First-principles data

crystal	space group	method	remark	result
HfS₅Tb₂	Pnma	r2SCAN	4f levels left out	theoretical smallest direct gap 1.48 eV; bandgap calculated with spin–orbit coupling (SOC) 1.44 eV; theoretical direct band gap with SOC 1.44 eV
Cu₂InMg₂Sc₅	P4/mbm	r2SCAN	-	partial DOS of Sc 3d states at E_F per eV and Sc atom 1.30; partial DOS of Cu 3d states at E_F per eV and Cu atom 0.071; partial DOS of In 5s states at E_F per eV and In atom 0.020; partial DOS of In 5p states at E_F per eV and In atom 0.43